{"formula": "Lu1 Mg2 Y3", "sg": "P4/mmm, tetragonal", "xc": "GGA-PBEsol", "c33 [GPa]": 46.00, "c44 [GPa]": 38.57, "ν (Hill average)": 0.286, "polycrystalline longitudinal sound velocity [km/s]": 3.795, "polycrystalline shear wave velocity [km/s]": 2.078, "Debye temperature derived from elastic moduli [K]": 228.5}
{"formula": "Cu1 Si2 Ti1", "sg": "P4/nmm, tetragonal", "xc": "HSE", "c33 [GPa]": 218.7, "c44 [GPa]": 121.1, "ν (Hill average)": 0.219, "polycrystalline longitudinal sound velocity [km/s]": 7.368, "polycrystalline shear wave velocity [km/s]": 4.421, "Debye temperature derived from elastic moduli [K]": 610.6}
{"formula": "C3 Mo4 N3 Ta2", "sg": "P3m1, trigonal", "xc": "GGA-PBEsol", "c33 [GPa]": 663.2, "c44 [GPa]": 156.4, "ν (Hill average)": 0.283, "polycrystalline longitudinal sound velocity [km/s]": 7.334, "polycrystalline shear wave velocity [km/s]": 4.034, "Debye temperature derived from elastic moduli [K]": 618.3}
{"formula": "NaCdPO4", "sg": "I-4", "xc": "GGA-PBEsol", "c33 [GPa]": 58.97, "c44 [GPa]": 17.51, "ν (Hill average)": 0.363, "polycrystalline longitudinal sound velocity [km/s]": 4.548, "polycrystalline shear wave velocity [km/s]": 2.110, "Debye temperature derived from elastic moduli [K]": 284.1}